Computed values

Compound; Space group; Case; Theory; Result
O7Si2TiY; C2; H substituting for O (site 2 of 4), 14.3% H doping; HSE06; "computed largest Eg near the Fermi energy 3.702 eV; computed E_LUMO − E_HOMO 2.292 eV; total magnetic moment per cell 2 μ_B; largest atomic spin magnetic moment 1.376 μ_B"
Br3CaTl; -; sheet; HSE06; electron affinity χ 2.29 eV